First-principles data

formula & symmetry & theory & remark & net magnetic moment [μB/atom] \\
\hline
CsSmS2 & P63/mmc & r2SCAN meta-GGA & 4f moments left out & 0.00 \\
MgTi3C2N2 & P-3m1, no. 164 & r2SCAN meta-GGA & - & 0.00 \\